{"compound": "diamond cubic Si", "space_group": "Fd-3m", "system": "Te on Si's site next to a vacancy of Si, charge -1, spin 1/2, about Cs symmetry, nucleus: Si with 4 Si at 2.36 Å, 4.0 Å from the atom with the most spin, mean of 2 alike", "method": "PBEsol on HSE06 geometries", "remark": "the isotropic part lacks core polarization", "isotropic hyperfine interaction with the ²⁹Si nucleus [MHz]": -11.1, "anisotropic ²⁹Si hyperfine constant b (A∥ = a + 2b) [MHz]": -1.72}
{"compound": "beta-silicon nitride", "space_group": "P63/m, No. 176", "system": "Ti dopant on a Si site, charge -2, spin 1, about Cs symmetry, nucleus: Si with 4 N at 1.64 to 1.77 Å, 2.97 Å from the atom with the most spin, mean of 2 alike", "method": "DFT-HSE06", "remark": "the isotropic part lacks core polarization", "isotropic hyperfine interaction with the ²⁹Si nucleus [MHz]": -7.33, "anisotropic ²⁹Si hyperfine constant b (A∥ = a + 2b) [MHz]": -0.84}
{"compound": "beta-silicon carbide", "system": "O dopant on a C site, 3C polytype, charge +1, spin 1/2, about Td symmetry, nucleus: Si with 3 C at 1.84 Å and 1 O at 2.02 Å, with the most spin, mean of 4 alike", "method": "DFT-HSE06", "remark": "the cell is far too small for this state; the isotropic part lacks core polarization", "isotropic hyperfine interaction with the ²⁹Si nucleus [MHz]": -9.06, "anisotropic ²⁹Si hyperfine constant b (A∥ = a + 2b) [MHz]": -5.25}
{"compound": "quartz (silica)", "space_group": "P3221, No. 154", "system": "defect pair of a Hf dopant on a Si site and an interstitial H atom, charge 0, spin 1/2, about C1 symmetry, nucleus: Si with 4 O at 1.60 to 1.62 Å, 3.7 Å from the atom with the most spin", "method": "DD-PBE0 on HSE06 geometries", "remark": "this charge is never the stable one; the isotropic part lacks core polarization", "isotropic hyperfine interaction with the ²⁹Si nucleus [MHz]": -5.37, "anisotropic ²⁹Si hyperfine constant b (A∥ = a + 2b) [MHz]": -0.80}